First-principles data

At the r²SCAN level, CoRu [No. 166] shows a net moment of 1.2 μB per atom.